DFT results

| Compound | System | Theory | Remark | E_seg relative to a substitutional site in bulk Ru (negative if bound) [eV] |
|---|---|---|---|---|
| hcp Ru Σ7 (21-30)[0001] symmetrical tilt grain boundary with Nb impurity | Ru substitutional site, 2.7 Å off the boundary plane, 1 solute/0.61 nm² | r²SCAN | this method missed its lab check | -0.64 |